DFT results

We ran TM on orthorhombic CsVTe3 in C2221, #20 and found that its E_form is -0.63 eV atom⁻¹.
We ran RPA@r²SCAN on Na2SiSeO6 in R3 and found that its E_form is -1.83 eV atom⁻¹.
When orthorhombic Mg6GaAl in Amm2, #38 is calculated with hybrid DFT (HSE06), the E_form is -0.01 eV atom⁻¹.
We ran DFT (r2SCAN) on BeHgCd2S4 in R3m and found that its E_form is -0.67 eV atom⁻¹.
When CsCaCO3F in P-6m2 is calculated with SevenNet-0 (machine-learned potential), the E_form is -2.41 eV atom⁻¹.
When orthorhombic BaSr3SbBr5 in Imm2, #44 is calculated with PET-OMat-S+D3(BJ) (machine-learned potential), the E_form is -2.11 eV atom⁻¹.
We ran r²SCAN+D4 on AlInS2Se in Cc (remark: doubtful: it includes the strain energy of another functional's geometry) and found that its E_form is -0.96 eV atom⁻¹.
When TaVSiC3 in P3m1 is calculated with DFT (r2SCAN), the E_form is -0.07 eV atom⁻¹.
When monoclinic Li4Sr3SnGeN6 in Cm, #8 is calculated with SevenNet-0 (machine-learned potential), the E_form is -0.56 eV atom⁻¹.
We ran r²SCAN+D3(BJ) on monoclinic AlB5P5As in Pm, #6 (remark: doubtful: it includes the strain energy of another functional's geometry) and found that its E_form is -0.28 eV atom⁻¹.
When orthorhombic SrPb4Se2S3 in Immm, #71 is calculated with MACE-MPA-0 (machine-learned potential), the E_form is -0.85 eV atom⁻¹.
We ran PET-MAD-S 1.6+D3(BJ) (machine-learned potential) on tetragonal Sr2ScAgF8 in I4/mmm, #139 and found that its E_form is -3.75 eV atom⁻¹.
We ran DFT (PBEsol) on triclinic AlTeSe in P1, #1 and found that its E_form is -0.45 eV atom⁻¹.
When In2SnGeSe4 in P2/m is calculated with DFT (PBEsol), the E_form is -0.36 eV atom⁻¹.
We ran DFT (r2SCAN) on orthorhombic Al6P5As in C222, #21 and found that its E_form is -0.73 eV atom⁻¹.
We ran MACE-MPA-0 (machine-learned potential) on tetragonal Ba3La in I4/mmm, #139 and found that its E_form is 0.17 eV atom⁻¹.
We ran DFT (PBEsol) on rhombohedral Li2BaMg2Si2 in R-3m, #166 and found that its E_form is -0.33 eV atom⁻¹.
When trigonal Zn5Hg3S8 in P3m1, #156 is calculated with DFT (PBEsol), the E_form is -0.56 eV atom⁻¹.
We ran DFT (r2SCAN) on hexagonal Zr4C2AsSe in P-6m2, #187 and found that its E_form is -1.30 eV atom⁻¹.
We ran PET-OMat-S (machine-learned potential) on LaHf2Ni in P4/mmm and found that its E_form is -0.04 eV atom⁻¹.
When monoclinic Si3Ge3N8 in Cc, #9 is calculated with r²SCAN+SOC, the E_form is -0.72 eV atom⁻¹.
We ran r²SCAN+SOC on BaCuSn3 in I4mm and found that its E_form is -0.42 eV atom⁻¹.
We ran hybrid DFT (HSE06) on Ca3GaO in Pm-3m (remark: doubtful: it includes the strain energy of another functional's geometry) and found that its E_form is -1.39 eV atom⁻¹.
When trigonal In4P3As in P3m1, #156 is calculated with r²SCAN+SOC, the E_form is -0.37 eV atom⁻¹.